Relaxed structures from a DFT study of cyclo[CH2CH2CH2CHCH] adsorbed on Al-terminated D023-ZrAl3(110)

They can include metastable forms and reference structures, such as a clean host or a free molecule. Learned potentials proposed many of the starting structures, and made any amorphous part.

A slab (Al66C5H8Zr18), relaxed in rev-vdW-DF2 with the first 48 atoms held:
97
Lattice="12.1265 0 0 -0.2084 12.1247 0 0 0 27.5" pbc="T T F"
Al 6.063 0 6
Al 0.993 1.01 6
Al 8.05 2.021 6
Al 2.979 3.031 6
Al 10.036 4.042 6
Al 4.966 5.052 6
Al -0.104 6.062 6
Al 6.952 7.073 6
Al 1.882 8.083 6
Al 8.938 9.094 6
Al 3.869 10.104 6
Al 10.925 11.114 6
Al 3.529 0.505 7.417
Zr 10.662 1.439 7.417
Zr 5.437 2.602 7.417
Al 0.444 3.537 7.417
Al 7.502 4.546 7.417
Zr 2.508 5.481 7.417
Zr 9.41 6.644 7.417
Al 4.416 7.579 7.417
Al 11.474 8.588 7.417
Zr 6.481 9.523 7.417
Zr 1.256 10.685 7.417
Al 8.389 11.62 7.417
Al 6.063 0 8.834
Al 0.993 1.01 8.834
Al 8.05 2.021 8.834
Al 2.979 3.031 8.834
Al 10.036 4.042 8.834
Al 4.966 5.052 8.834
Al -0.104 6.062 8.834
Al 6.952 7.073 8.834
Al 1.882 8.083 8.834
Al 8.938 9.094 8.834
Al 3.869 10.104 8.834
Al 10.925 11.114 8.834
Zr 3.451 0.581 10.25
Al 10.584 1.516 10.25
Al 5.515 2.525 10.25
Zr 0.522 3.46 10.25
Zr 7.423 4.623 10.25
Al 2.43 5.558 10.25
Al 9.488 6.567 10.25
Zr 4.495 7.502 10.25
Zr 11.396 8.665 10.25
Al 6.403 9.599 10.25
Al 1.334 10.608 10.25
Zr 8.467 11.543 10.25
Al 8.056 2.017 11.586
Al 10.036 4.042 11.585
Al 12.017 6.066 11.583
Al 1.879 8.089 11.583
Al 3.868 10.104 11.585
Al 5.859 12.119 11.585
Al 1.007 1.024 11.719
Al 2.97 3.021 11.717
Al 4.976 5.061 11.717
Al 6.939 7.059 11.719
Al 8.952 9.109 11.742
Al 10.91 11.1 11.742
Zr 10.668 1.453 13.044
Zr 5.458 2.581 13.045
Zr 2.487 5.501 13.044
Zr 9.404 6.633 13.045
Zr 6.467 9.516 13.043
Zr 1.266 10.691 13.045
Al 3.482 0.567 13.407
Al 0.509 3.49 13.407
Al 7.438 4.592 13.407
Al 4.464 7.514 13.407
Al 11.355 8.704 13.402
Al 8.5 11.511 13.387
Al 8.069 2.002 14.239
Al 10.036 4.043 14.228
Al 12.003 6.081 14.233
Al 1.862 8.101 14.233
Al 3.867 10.104 14.228
Al 5.874 12.105 14.239
Al 1.037 1.053 14.52
Al 2.979 3.03 14.519
Al 4.967 5.053 14.519
Al 6.91 7.028 14.52
Al 8.84 8.996 14.759
Al 11.019 11.214 14.76
H 11.764 8.223 16.459
C 9.327 9.6 16.618
C 10.437 10.701 16.619
H 8.381 9.994 17.029
H 0.475 10.432 17.13
H 10.056 11.643 17.052
H 9.546 7.445 17.181
C 11.396 8.614 17.427
C 9.875 8.449 17.499
C 11.596 10.132 17.476
H 11.932 8.077 18.224
H 9.542 8.58 18.545
H 11.501 10.48 18.521

A slab (Al66C5H8Zr18), relaxed in rev-vdW-DF2 with the first 48 atoms held:
97
Lattice="12.1265 0 0 -0.2084 12.1247 0 0 0 27.5" pbc="T T F"
Al 6.063 0 6
Al 0.993 1.01 6
Al 8.05 2.021 6
Al 2.979 3.031 6
Al 10.036 4.042 6
Al 4.966 5.052 6
Al -0.104 6.062 6
Al 6.952 7.073 6
Al 1.882 8.083 6
Al 8.938 9.094 6
Al 3.869 10.104 6
Al 10.925 11.114 6
Al 3.529 0.505 7.417
Zr 10.662 1.439 7.417
Zr 5.437 2.602 7.417
Al 0.444 3.537 7.417
Al 7.502 4.546 7.417
Zr 2.508 5.481 7.417
Zr 9.41 6.644 7.417
Al 4.416 7.579 7.417
Al 11.474 8.588 7.417
Zr 6.481 9.523 7.417
Zr 1.256 10.685 7.417
Al 8.389 11.62 7.417
Al 6.063 0 8.834
Al 0.993 1.01 8.834
Al 8.05 2.021 8.834
Al 2.979 3.031 8.834
Al 10.036 4.042 8.834
Al 4.966 5.052 8.834
Al -0.104 6.062 8.834
Al 6.952 7.073 8.834
Al 1.882 8.083 8.834
Al 8.938 9.094 8.834
Al 3.869 10.104 8.834
Al 10.925 11.114 8.834
Zr 3.451 0.581 10.25
Al 10.584 1.516 10.25
Al 5.515 2.525 10.25
Zr 0.522 3.46 10.25
Zr 7.423 4.623 10.25
Al 2.43 5.558 10.25
Al 9.488 6.567 10.25
Zr 4.495 7.502 10.25
Zr 11.396 8.665 10.25
Al 6.403 9.599 10.25
Al 1.334 10.608 10.25
Zr 8.467 11.543 10.25
Al 8.056 2.016 11.585
Al 10.036 4.042 11.584
Al 12.016 6.066 11.586
Al 1.878 8.089 11.586
Al 3.868 10.104 11.584
Al 5.859 12.119 11.585
Al 1.006 1.025 11.718
Al 2.97 3.022 11.716
Al 4.975 5.062 11.716
Al 6.938 7.059 11.718
Al 8.953 9.108 11.743
Al 10.91 11.099 11.743
Zr 10.668 1.451 13.045
Zr 5.457 2.582 13.044
Zr 2.486 5.503 13.046
Zr 9.403 6.629 13.04
Zr 6.468 9.517 13.045
Zr 1.27 10.692 13.039
Al 3.482 0.569 13.407
Al 0.507 3.493 13.406
Al 7.436 4.592 13.407
Al 4.461 7.516 13.406
Al 11.36 8.7 13.392
Al 8.505 11.507 13.403
Al 8.069 2.001 14.238
Al 10.035 4.043 14.227
Al 11.999 6.083 14.24
Al 1.861 8.106 14.24
Al 3.867 10.105 14.227
Al 5.875 12.106 14.238
Al 1.037 1.057 14.516
Al 2.979 3.032 14.518
Al 4.965 5.053 14.518
Al 6.906 7.028 14.516
Al 8.83 8.986 14.76
Al 11.032 11.224 14.761
C 9.433 9.493 16.602
C 10.544 10.601 16.602
H 0.305 9.47 16.747
H 10.533 7.588 16.775
H 8.531 9.883 17.11
H 10.164 11.498 17.126
C 10.017 8.321 17.427
C 11.72 10.003 17.41
H 0.173 10.776 17.939
H 9.238 7.764 17.972
C 11.057 8.981 18.343
H 11.771 8.262 18.776
H 10.551 9.502 19.173

A slab (Al66C5H8Zr18), relaxed in rev-vdW-DF2 with the first 48 atoms held:
97
Lattice="12.1265 0 0 -0.2084 12.1247 0 0 0 27.5" pbc="T T F"
Al 6.063 0 6
Al 0.993 1.01 6
Al 8.05 2.021 6
Al 2.979 3.031 6
Al 10.036 4.042 6
Al 4.966 5.052 6
Al -0.104 6.062 6
Al 6.952 7.073 6
Al 1.882 8.083 6
Al 8.938 9.094 6
Al 3.869 10.104 6
Al 10.925 11.114 6
Al 3.529 0.505 7.417
Zr 10.662 1.439 7.417
Zr 5.437 2.602 7.417
Al 0.444 3.537 7.417
Al 7.502 4.546 7.417
Zr 2.508 5.481 7.417
Zr 9.41 6.644 7.417
Al 4.416 7.579 7.417
Al 11.474 8.588 7.417
Zr 6.481 9.523 7.417
Zr 1.256 10.685 7.417
Al 8.389 11.62 7.417
Al 6.063 0 8.834
Al 0.993 1.01 8.834
Al 8.05 2.021 8.834
Al 2.979 3.031 8.834
Al 10.036 4.042 8.834
Al 4.966 5.052 8.834
Al -0.104 6.062 8.834
Al 6.952 7.073 8.834
Al 1.882 8.083 8.834
Al 8.938 9.094 8.834
Al 3.869 10.104 8.834
Al 10.925 11.114 8.834
Zr 3.451 0.581 10.25
Al 10.584 1.516 10.25
Al 5.515 2.525 10.25
Zr 0.522 3.46 10.25
Zr 7.423 4.623 10.25
Al 2.43 5.558 10.25
Al 9.488 6.567 10.25
Zr 4.495 7.502 10.25
Zr 11.396 8.665 10.25
Al 6.403 9.599 10.25
Al 1.334 10.608 10.25
Zr 8.467 11.543 10.25
Al 8.057 2.018 11.582
Al 10.036 4.041 11.583
Al 12.015 6.065 11.582
Al 1.875 8.09 11.588
Al 3.869 10.104 11.585
Al 5.862 12.118 11.588
Al 1.009 1.023 11.718
Al 2.971 3.022 11.717
Al 4.975 5.061 11.717
Al 6.937 7.061 11.718
Al 8.957 9.107 11.753
Al 10.906 11.101 11.752
Zr 10.67 1.462 13.034
Zr 5.46 2.579 13.044
Zr 2.486 5.504 13.044
Zr 9.402 6.62 13.033
Zr 6.472 9.516 13.053
Zr 1.266 10.691 13.053
Al 3.485 0.568 13.404
Al 0.509 3.497 13.405
Al 7.436 4.585 13.405
Al 4.461 7.515 13.404
Al 11.358 8.695 13.39
Al 8.506 11.511 13.393
Al 8.076 1.997 14.234
Al 10.036 4.041 14.225
Al 11.995 6.085 14.234
Al 1.862 8.102 14.244
Al 3.869 10.104 14.229
Al 5.874 12.106 14.243
Al 1.049 1.069 14.517
Al 2.983 3.036 14.518
Al 4.962 5.047 14.518
Al 6.897 7.014 14.517
Al 8.783 8.949 14.776
Al 11.08 11.258 14.776
H 10.586 8.707 16.474
C 9.692 9.368 16.501
C 10.187 10.825 16.506
H 9.293 11.488 16.496
H 11.875 10.53 17.85
C 9.041 9.228 17.887
H 8.021 9.647 17.87
C 10.855 10.948 17.885
H 8.959 8.182 18.221
H 10.941 11.99 18.231
C 9.954 10.082 18.821
H 10.568 9.437 19.466
H 9.35 10.72 19.483

A slab (Al66C5H8Zr18), relaxed in rev-vdW-DF2 with the first 48 atoms held:
97
Lattice="12.1265 0 0 -0.2084 12.1247 0 0 0 27.5" pbc="T T F"
Al 6.063 0 6
Al 0.993 1.01 6
Al 8.05 2.021 6
Al 2.979 3.031 6
Al 10.036 4.042 6
Al 4.966 5.052 6
Al -0.104 6.062 6
Al 6.952 7.073 6
Al 1.882 8.083 6
Al 8.938 9.094 6
Al 3.869 10.104 6
Al 10.925 11.114 6
Al 3.529 0.505 7.417
Zr 10.662 1.439 7.417
Zr 5.437 2.602 7.417
Al 0.444 3.537 7.417
Al 7.502 4.546 7.417
Zr 2.508 5.481 7.417
Zr 9.41 6.644 7.417
Al 4.416 7.579 7.417
Al 11.474 8.588 7.417
Zr 6.481 9.523 7.417
Zr 1.256 10.685 7.417
Al 8.389 11.62 7.417
Al 6.063 0 8.834
Al 0.993 1.01 8.834
Al 8.05 2.021 8.834
Al 2.979 3.031 8.834
Al 10.036 4.042 8.834
Al 4.966 5.052 8.834
Al -0.104 6.062 8.834
Al 6.952 7.073 8.834
Al 1.882 8.083 8.834
Al 8.938 9.094 8.834
Al 3.869 10.104 8.834
Al 10.925 11.114 8.834
Zr 3.451 0.581 10.25
Al 10.584 1.516 10.25
Al 5.515 2.525 10.25
Zr 0.522 3.46 10.25
Zr 7.423 4.623 10.25
Al 2.43 5.558 10.25
Al 9.488 6.567 10.25
Zr 4.495 7.502 10.25
Zr 11.396 8.665 10.25
Al 6.403 9.599 10.25
Al 1.334 10.608 10.25
Zr 8.467 11.543 10.25
Al 6.062 -0.001 11.585
Al 8.047 2.024 11.589
Al 10.036 4.043 11.586
Al -0.104 6.063 11.589
Al 1.888 8.081 11.588
Al 3.871 10.104 11.587
Al 1.011 1.028 11.722
Al 2.966 3.018 11.723
Al 4.979 5.066 11.722
Al 6.94 7.061 11.715
Al 8.95 9.105 11.705
Al 10.924 11.113 11.694
Zr 10.651 1.454 13.045
Zr 5.443 2.593 13.049
Zr 2.498 5.488 13.05
Zr 9.415 6.639 13.046
Zr 1.273 10.675 13.046
Zr 6.482 9.527 13.057
Al 3.466 0.566 13.415
Al 0.504 3.477 13.413
Al 7.441 4.603 13.406
Al 4.473 7.52 13.405
Al 11.399 8.653 13.424
Al 8.462 11.543 13.447
Al 6.063 0.004 14.231
Al 8.047 2.02 14.238
Al 10.033 4.05 14.237
Al 12.02 6.065 14.24
Al 1.883 8.08 14.239
Al 3.878 10.103 14.24
Al 1.006 1.026 14.546
Al 2.966 3.02 14.546
Al 4.973 5.06 14.538
Al 6.93 7.053 14.51
Al 10.952 11.135 14.467
Al 8.942 9.079 14.614
H 7.467 11.161 16.684
H 10.765 9.113 16.939
H 8.743 7.495 17.061
C 9.738 9.424 17.141
H 9.786 11.63 17.073
C 8.677 8.574 17.212
H 6.53 9.024 17.184
C 7.824 10.764 17.649
C 7.449 9.269 17.742
C 9.368 10.794 17.658
H 7.378 11.373 18.446
H 9.772 10.895 18.684
H 7.283 8.95 18.789
